B3LYP-D4/C-PCM with no outer waters predicts that the aqueous species Co(SO4)(H2O)5⁺ (octahedral, singlet, ligand bound by 1 sulfuryl O; ligand, in any protonation state: sulfate) has a bond length from Co to the ligand's sulfuryl O of 1.884 Å, a min. Co–water bond length of 1.915 angstrom and a longest Co–O(H2O) bond of 1.942 angstrom.